Computed values

cadmium(II) chloride (R$\bar{3}$m), two-dimensional crystal, 1-layer slab / PBEsol+D3(BJ) / ionization energy 7.97 eV